Within r²SCAN, Hf7Ga2O6 [C2/m] is found to have a first-shell ⟨d⟩ at the Hf site of 2.202 Å.
Within r²SCAN, HfWO₅ [Cm] is found to have a first-shell ⟨d⟩ at the Hf site of 1.962 Å.
BaHfPb₂O₆ [P4mm] was studied in HSE06 (remark: doubtful: two programs disagree under PBEsol), where its first-shell ⟨d⟩ at the Hf site equals 1.999 Å.